Computed values

Ca2CuAlSi2 in P-6m2 by DFT-r2SCAN => formation energy -0.44 eV/atom
CoHf<sub>2</sub>P in Pmmn by DFT-r2SCAN => formation energy -0.94 eV/atom
AuBrI<sub>3</sub>Sb in P1 by DFT-r2SCAN => formation energy -0.31 eV/atom
I<sub>3</sub>OTa in C2/m by r2SCAN+rVV10 => formation energy -1.26 eV/atom
AgLi<sub>3</sub>Pt<sub>2</sub> in P-3m1 by DFT-r2SCAN => formation energy -0.45 eV/atom
Cl<sub>3</sub>Ga<sub>5</sub>Te<sub>6</sub> in Pm by r2SCAN+rVV10 => formation energy -0.65 eV/atom
Sn2WO5 in C2/m by DFT-r2SCAN => formation energy -1.79 eV/atom
PtSbAs in P213 by DFT-r2SCAN => formation energy -0.54 eV/atom
Ni<sub>4</sub>P<sub>16</sub>W in C2/c by DFT-r2SCAN => formation energy -0.31 eV/atom
Eu<sub>3</sub>O<sub>5</sub>Si in P4/ncc by DFT-r2SCAN => formation energy -3.16 eV/atom
E-phase NiSiTi by DFT-PBE => formation energy -0.85 eV/atom
BaSn in Pm-3m by r2SCAN+rVV10 => formation energy -0.65 eV/atom
BCaHO<sub>3</sub> in P2<sub>1</sub> by r2SCAN+rVV10 => formation energy -2.60 eV/atom
Nb2Te4O13 in P21/c by r2SCAN+D4 => formation energy -1.69 eV/atom
Ba<sub>2</sub>BiSn<sub>4</sub>Tl in R-3m by r2SCAN+rVV10 => formation energy -0.50 eV/atom
TiMoS5 in Pmn21 by rev-vdW-DF2 => formation energy -1.00 eV/atom
Cu<sub>2</sub>Rh<sub>2</sub>Sb in R-3m by r2SCAN+rVV10 => formation energy -0.12 eV/atom
CdPt<sub>2</sub>Y in Fm-3m by DFT-r2SCAN => formation energy -0.89 eV/atom
CaNNiP in P4/nmm by DFT-r2SCAN => formation energy -1.10 eV/atom
B<sub>2</sub>CsO<sub>6</sub>Ta in P-62m by DFT-r2SCAN => formation energy -2.76 eV/atom
Na<sub>2</sub>O<sub>7</sub>P<sub>2</sub>Zn in P4<sub>2</sub>/mnm by DFT-r2SCAN => formation energy -2.33 eV/atom
BaS<sub>3</sub>Sn in Pnma by DFT-r2SCAN => formation energy -1.33 eV/atom
Mg5Ga2Sn in P4/mmm by DFT-r2SCAN => formation energy -0.12 eV/atom
IK<sub>2</sub>NO<sub>2</sub> in Cm by DFT-r2SCAN => formation energy -1.22 eV/atom